Calculated properties

When Hf2Zr3S7Se3 [Cm] is calculated with r2SCAN+rVV10, the formation energy is -1.78 eV per atom.